First-principles data

| formula | space group | functional | energy of formation [eV/atom] |
|---|---|---|---|
| CaMgPdGe₂ | I4̄m2, no. 119 | r2SCAN meta-GGA | -0.64 |
| Ag₂In₂GeO₆ | C2/m, no. 12 | r2SCAN meta-GGA | -1.33 |